DFT results

Ca₈Fe₃N₈ (space group C2/m) | r²SCAN, from the Fermi surface | mean free-carrier plasma frequency ω_pl: 0.96 eV
Zr₄CN (space group C2/m) | r²SCAN, from the Fermi surface | mean free-carrier plasma frequency ω_pl: 4.12 eV
Pd5ZnAs (space group P4/mmm) | r²SCAN, from the Fermi surface | mean free-carrier plasma frequency ω_pl: 4.90 eV
Pt₂AuZn₄ (space group Cmmm) | r²SCAN, from the Fermi surface | mean free-carrier plasma frequency ω_pl: 5.88 eV
Ni₃In₄ (space group C2/m) | r²SCAN, from the Fermi surface | mean free-carrier plasma frequency ω_pl: 5.41 eV
Sc₃Se₄ (space group R-3m) | r²SCAN, from the Fermi surface | mean free-carrier plasma frequency ω_pl: 2.35 eV
In₃Te₂ (space group R-3m) | r²SCAN, from the Fermi surface | mean free-carrier plasma frequency ω_pl: 3.57 eV
Zr₂Ga₃ (space group Fdd2) | r²SCAN, from the Fermi surface | mean free-carrier plasma frequency ω_pl: 3.31 eV
SrNiGe₂ (space group Cmcm) | r²SCAN, from the Fermi surface | mean free-carrier plasma frequency ω_pl: 4.49 eV
Ti₂B₃ (space group Cmcm) | r²SCAN, from the Fermi surface | mean free-carrier plasma frequency ω_pl: 3.98 eV
Zr₄AuIn₃ (space group P4/mmm) | r²SCAN, from the Fermi surface | mean free-carrier plasma frequency ω_pl: 3.92 eV
Ba3As4O12 (space group Im-3m) | r²SCAN, from the Fermi surface | mean free-carrier plasma frequency ω_pl: 3.62 eV
HfW (space group Pm-3m) | r²SCAN, from the Fermi surface | mean free-carrier plasma frequency ω_pl: 8.62 eV
ScNiGa₂ (space group Cmcm) | r²SCAN, from the Fermi surface | mean free-carrier plasma frequency ω_pl: 4.13 eV
σ-Ta2Al (space group P42/mnm) | r²SCAN, from the Fermi surface | mean free-carrier plasma frequency ω_pl: 2.28 eV
RuB₂ (space group P6/mmm) | r²SCAN, from the Fermi surface | mean free-carrier plasma frequency ω_pl: 6.15 eV